tetragonal barium gold oxide Ba5Au2O8 [I4/mmm], p-type transport / HSE06+SOC / peak thermoelectric power factor per relaxation time at 300 K: 8.9 ×10¹⁰ W/(m K² s) / peak thermoelectric power factor per relaxation time at 600 K: 21 ×10¹⁰ W/(m K² s) / peak thermoelectric power factor per relaxation time at 900 K: 27 ×10¹⁰ W/(m K² s)
Sr6ZrO8 [Fm-3m] / DFT (r2SCAN) / NN Zr–O separation: 2.14 Å / NN Sr–O separation: 2.54 Å
2H-Si / HSE06+SOC / undoped Seebeck coefficient at 600 K: -254 uV/K / undoped Seebeck coefficient at 900 K: -199 uV/K
tetragonal calcium copper magnesium oxide CaCuMg30O32 [P4/mmm] / DFT (r2SCAN) / upper limit of the phonon spectrum: 705 cm^-1 / ω_LO,max at Γ: 696 cm^-1 / ⟨ω_ph⟩: 391 cm^-1 / Debye temperature θ_D from the average phonon frequency: 751 K / max. phononic bandgap width: 7 cm^-1 / zero-point energy (ZPE): 72.8 meV/atom
monoclinic Y3ONS2 [C2/m], at 300 kelvin / DFT (r2SCAN) / median MFP of heat-carrying phonons: 55 nm / v_median of heat-carrying phonons: 3.1 km s⁻¹ / median τ_ph (heat carriers): 17 ps
Ag3GeF7 [Cm] / DFT (r2SCAN) / powder d_eff: 6.26 pm/V / maximum SHG coefficient d for parallel pump and harmonic polarizations: 15.0 pm/V / Miller's delta: 0.908 pm/V
orthorhombic sodium magnesium iron hydride Na2Mg2FeH8 [Pbam], at 300 kelvin / DFT (r2SCAN) / phonon thermal conductivity along the a axis: 5.8 W/m·K / lattice contribution to the b-axis thermal conductivity: 4.2 W/m·K / lattice part of the thermal conductivity along c: 6.9 W/m·K
tetragonal lanthanum cobalt boride LaCo2B2 [I4/mmm] / DFT (r2SCAN) / ħω_p: 3.8 eV / square root of the mean-square Fermi velocity: 0.43 ×10⁶ m/s / sum of the spin-up and spin-down DOS at the Fermi energy: 0.40 per eV per atom / Eliashberg coupling constant λ: 0.34 / transport e-ph coupling strength (λ_tr): 0.34 / λ_tr-weighted median phonon energy: 20 meV
orthorhombic strontium magnesium zinc fluoride SrMgZn2F8 [Cmmm] / DFT (r2SCAN) (remark: has imaginary modes; without LO-TO splitting) / highest Γ-point phonon frequency: 511 cm^-1
CF-type CaAl2O4, at 600 kelvin / DFT (r2SCAN) / single-grain lattice thermal conductivity κ_l (a axis, 100 nm grain): 4.5 W/m·K / phonon thermal conductivity in the b direction inside one 100 nm grain: 9.6 W/m·K / phonon thermal conductivity in the c direction inside one 100 nm grain: 4.3 W/m·K
ilmenite-type NiMnO3 / r2SCAN+U / percent expansion of the a axis for 1% volume expansion: 0.30 / Δc/c (%) per 1% ΔV/V: 0.41
alpha-Na2UO4 / hybrid DFT (HSE06) / ε_∞: 3.30 / optical refractive index: 1.82 / birefringence δ: 0.386 / below-bandgap Fresnel reflectance: 0.084 / electronic polarisability: 10.0 Å³ per formula unit
K2Se2 [P-62m] / r2SCAN+rVV10 and r2SCAN / C11: 33.3 GPa / C12: 17.2 GPa / C13: 11.4 GPa / C33: 28.5 GPa / C44: 11.6 GPa
Pt5GaP [P4/mmm], Pt 4f core level, reference: platinum, in space group 225 / DFT (r2SCAN) / Fermi-level-referenced binding energy (BE): 71.97 eV / core-electron binding energy shift (ΔCEBE): 0.90 eV / initial-state contribution to the binding energy shift: 0.27 eV / final-state part of the XPS binding energy shift: 0.63 eV
trigonal magnesium copper zinc phosphide Mg3Cu2Zn2P4 [P-3m1], electron transport / r2SCAN+SOC (remark: The undoped crystal's own electrons and holes change the coefficient by 10 μV/K or more up to 10²⁰ per cm³ at 300 K, up to 10²⁰ at 600 K and up to 10²⁰ at 900 K, and the second set's often at heavier doping and lower temperature too. Those values hang on the overlap, and on giving electrons and holes the same relaxation time. r2SCAN can close a real gap. HSE06 gives these bands a gap of 0.13 eV) / S at carrier concentration 1e+18 cm⁻³ and T = 300 K: -8 uV/K / S at carrier concentration 1e+19 cm⁻³ and T = 300 K: -10 uV/K / S at carrier concentration 1e+20 cm⁻³ and T = 300 K: -27 uV/K / S at carrier concentration 1e+21 cm⁻³ and T = 300 K: -26 uV/K
monoclinic LaWBO6 [P21] / DFT (r2SCAN) / C44: 29.0 GPa / C55: 34.5 GPa / C66: 60.9 GPa / C15: -8.5 GPa / C25: -14.9 GPa / C35: 10.4 GPa
Sr4BiO7 [P21] / r2SCAN and HSE06 / ε_∞: 3.67 / ionic dielectric constant: 10.8 / optical refractive index: 1.92 / birefringence δ: 0.076 / below-bandgap Fresnel reflectance: 0.099 / electronic polarisability: 21.8 Å³ per formula unit
Ba3Hf2ZrO9 [P-3m1], at 600 K / DFT (r2SCAN) / force from third-order IFCs as % of that from second-order IFCs at classical thermal displacements: 19 / % of heat-carrying phonon scattering from 4ph processes: 26 / Wigner coherence term as a percentage of total κ_L: 25
monoclinic rhenium phosphide Re3P4 [C2/m] / DFT (r2SCAN) / upper limit of the phonon spectrum: 458 cm^-1 / ⟨ω_ph⟩: 260 cm^-1 / Debye temperature θ_D from the average phonon frequency: 498 K / max. phononic bandgap width: 24 cm^-1 / zero-point energy (ZPE): 48.3 meV/atom / specific heat capacity at constant volume c_V (T = 298 K): 0.221 J/(g K)
orthorhombic magnesium nickel palladium oxide MgNiPdO4 [Imma], at 300 kelvin / r2SCAN+U / frequency below which phonons contribute 50% of κ_L in 100 nm grains: 105 cm^-1 / frequency below which phonons contribute 90% of κ_L in 100 nm grains: 251 cm^-1
monoclinic sodium praseodymium osmium oxide NaPr2OsO6 [P21/c], at 600 kelvin / DFT (r2SCAN) / median MFP of heat-carrying phonons: 18 nm / v_median of heat-carrying phonons: 2.7 km s⁻¹ / median τ_ph (heat carriers): 6.3 ps
tetragonal Li2B4O7 [I41cd], electron transport / HSE06+SOC / S at carrier concentration 1e+18 cm⁻³ and T = 300 K: -443 uV/K / S at carrier concentration 1e+19 cm⁻³ and T = 300 K: -250 uV/K / S at carrier concentration 1e+20 cm⁻³ and T = 300 K: -90 uV/K / S at carrier concentration 1e+21 cm⁻³ and T = 300 K: -23 uV/K
NbP [I41md] / DFT (r2SCAN) / root-mean-square displacement of Nb along one axis at 0 K: 0.031 Å / root-mean-square displacement of P along one axis at 0 K: 0.042 Å
orthorhombic strontium scandium gallium sulfide Sr2ScGaS5 [Cmc21], at 300 kelvin / DFT (r2SCAN) / single-grain lattice thermal conductivity κ_l (a axis, 100 nm grain): 3.6 W/m·K / phonon thermal conductivity in the b direction inside one 100 nm grain: 0.91 W/m·K / phonon thermal conductivity in the c direction inside one 100 nm grain: 1.2 W/m·K